Simulation summary

Within HSE06-D3(BJ)//r2SCAN+rVV10, the reaction [C4H9O3P]H* + Hf(NEtMe)4 → [C4H9O3P]Hf(NEtMe)3* + HNEtMe (Hf(NEtMe)4 = tetrakis(ethylmethylamido)hafnium) at a full inhibitor layer of butylphosphonic acid (bound by BuPO3H2 + OH* → PC4H10O3* + H2O; 3.3 per nm²), less one molecule per cell, on a-HfO2 slab with 6.7 surface OH per nm² (lateral cell area: 1.19 nm²) (remark: not checked against measurements; an unconfirmed saddle; one patch of a glass that a learned potential made) is found to have an energy of the transition state with respect to the separated reactants of -0.73 eV and a ΔE‡ (from the adsorbed state) of 0.69 eV.

The reaction Ti(NMe2)4 → C8H23N4Ti* + H* (by C-H scission; Ti(NMe2)4 = tetrakis(dimethylamido)titanium) at a full inhibitor layer of aniline (bound by aniline → C6H6N* + ½ H2; 1.9 per nm²) on bare ruthenium(0001) (lateral cell area: 1.57 nm²) was studied in optB88-vdW//r2SCAN+rVV10 (remark: not checked against measurements), where its energy of the transition state with respect to the separated reactants equals -0.27 eV, its ΔE‡ (from the adsorbed state) equals 0.83 eV, its change in transition-state energy due to the inhibitor (inhibited − uninhibited, most favorable site on each) equals 2.26 eV and its reaction energy before product desorption, relative to the separated reactants equals -0.96 eV.